Lu2 Ni1 Zn1 (space group Amm2) by HISS → lowest optical phonon at the zone centre (negative if imaginary) 71.69 cm⁻¹
C1 In1 Ti2 Zr1 (space group P4/mmm) by DFT-HSE06 → lowest optical phonon at the zone centre (negative if imaginary) 125.5 cm⁻¹
MgHgZnSe3 (space group Pmm2) by DFT-r2SCAN → lowest optical phonon at the zone centre (negative if imaginary) 21.46 cm⁻¹, mean lattice thermal conductivity at 300 K 1.704 W/(m K), mean lattice thermal conductivity at 300 K with a single isotope of each element 1.745 W/(m K)
Sc4 Te3 (space group R3̄m), with the lattice vectors of Sc₄Se₃ by r2SCAN+rVV10 → lowest optical phonon at the zone centre (negative if imaginary) 82.44 cm⁻¹
C1 O1 Se1 (space group R3m), with the lattice vectors of COS by HSE06+D3 → lowest optical phonon at the zone centre (negative if imaginary) 86.21 cm⁻¹
SrBi2O6 (space group P-31m), +1.5% biaxial strain in the (10-10) plane by PET-MAD-S 1.6 (machine-learned potential) → lowest optical phonon at the zone centre (negative if imaginary) 92.47 cm⁻¹
Na1 S3 Sb1 (space group Cmc2₁) by rVV10 → lowest optical phonon at the zone centre (negative if imaginary) 10.08 cm⁻¹
Ga5 Sr1 (space group P6/mmm) by DFT-PBEsol → lowest optical phonon at the zone centre (negative if imaginary) 70.08 cm⁻¹, resistivity from phonons at 300 K (in the basal plane) 18.63 μΩ cm, resistivity from phonons at 300 K (along c) 71.46 μΩ cm, electron-phonon coupling constant λ 1.061, electrons' mean free path at 300 K 4.525 nm
half-Heusler TiIrAs, at 2 gigapascals by PET-OMAD-S (machine-learned potential) → lowest optical phonon at the zone centre (negative if imaginary) 195.6 cm⁻¹
Cu4 Ga2 Ni1 Pt5 (space group C2/m), at 8 gigapascals by DFT-PBEsol → lowest optical phonon at the zone centre (negative if imaginary) 30.28 cm⁻¹
F8 Mg1 Y2 (space group C2/m) by DFT-HSE06 → lowest optical phonon at the zone centre (negative if imaginary) 111.6 cm⁻¹
ordered Ta₁.₅Nb₂.₅Au (space group Amm2), at 8 gigapascals by PET-MAD-S 1.6 (machine-learned potential) → lowest optical phonon at the zone centre (negative if imaginary) 30.86 cm⁻¹
B1 Ni1 Rh2 Y1 (space group P4/mmm) by DFT-r2SCAN → lowest optical phonon at the zone centre (negative if imaginary) 92.74 cm⁻¹
AcSCl (space group F-43m), +1% biaxial strain in the (111) plane by BLYP+SOC → lowest optical phonon at the zone centre (negative if imaginary) 126.9 cm⁻¹
Nb6 Ta1 Zn1 (space group I4/mmm) by DFT-PBEsol → lowest optical phonon at the zone centre (negative if imaginary) 81.83 cm⁻¹
Hf1 O4 Zn2 (space group C2/m), biaxial ε_∥ = -0.5%, (010) plane by DFT-HSE06 → lowest optical phonon at the zone centre (negative if imaginary) 81.03 cm⁻¹
Au1 Bi3 Ca6 Cu2 (space group Immm) by DFT-PBEsol → lowest optical phonon at the zone centre (negative if imaginary) 34.31 cm⁻¹
Ca2InGaP2 (space group P4mm), at 3 GPa by DFT-HSE06 → lowest optical phonon at the zone centre (negative if imaginary) 66.80 cm⁻¹
As4 Ga6 P1 Sb1 (space group P3m1) by PET-OMat-S (machine-learned potential) → lowest optical phonon at the zone centre (negative if imaginary) 28.94 cm⁻¹
Co1 Cu2 La1 (space group R3m) by DFT-r2SCAN → lowest optical phonon at the zone centre (negative if imaginary) 61.61 cm⁻¹
L21 NbRu₂Al, ε_[111] = +1.5%, uniaxial by HISS → lowest optical phonon at the zone centre (negative if imaginary) 213.1 cm⁻¹
Sn1 Te4 Zr1 (space group I4̄) by PET-OMAD-S (machine-learned potential) → lowest optical phonon at the zone centre (negative if imaginary) 33.91 cm⁻¹
LiNbO3-type ZnGeO₃ by DFT-PBEsol → lowest optical phonon at the zone centre (negative if imaginary) 122.5 cm⁻¹, mean lattice thermal conductivity at 300 K 9.829 W/(m K), lattice thermal conductivity across the c axis at 300 K 9.706 W/(m K), lattice thermal conductivity along the c axis at 300 K 10.07 W/(m K), mean lattice thermal conductivity at 300 K with a single isotope of each element 10.01 W/(m K)
Co1 La1 P1 (space group I4₁md), biaxial ε_∥ = -0.8%, (001) plane by DFT-HSE06 → lowest optical phonon at the zone centre (negative if imaginary) 83.57 cm⁻¹
Ta3 Zr5 (space group P4/mmm) by DFT-PBEsol → lowest optical phonon at the zone centre (negative if imaginary) 42.64 cm⁻¹
Ca1 P2 Ru2 (space group I4/mmm), with the lattice vectors of YbRu₂P₂ by DFT-r2SCAN → lowest optical phonon at the zone centre (negative if imaginary) 168.9 cm⁻¹
Sr2CoAuP2 (space group P-6m2) by HISS (remark: doubtful: the run may have ended in a false, metastable or unconverged electronic or spin state) → lowest optical phonon at the zone centre (negative if imaginary) -462.2 cm⁻¹
H1 I2 Rb1 (space group I4/mcm), with the lattice vectors of CsHI₂ by DFT-r2SCAN → lowest optical phonon at the zone centre (negative if imaginary) 20.73 cm⁻¹, mean electronic relative permittivity 2.923, long-wavelength refractive index (mean over directions) 1.710, birefringence (extraordinary less ordinary index) -0.227
Co7 Rh1 (space group Fm3̄m) by DFT-r2SCAN → lowest optical phonon at the zone centre (negative if imaginary) 122.7 cm⁻¹
ordered Ba₀.₈Ca₀.₂Se (space group I4/mmm) by PET-OMat-S+D3(BJ) (machine-learned potential) → lowest optical phonon at the zone centre (negative if imaginary) 32.57 cm⁻¹
Cd2 S3 Se3 Zn4 (space group P3m1), biaxial ε_∥ = +0.5%, (101̄0) plane by DFT-HSE06 → lowest optical phonon at the zone centre (negative if imaginary) 29.12 cm⁻¹
CrB-type YGe (space group Cmcm), biaxial ε_∥ = -0.8%, (001) plane by HSEsol → lowest optical phonon at the zone centre (negative if imaginary) 117.7 cm⁻¹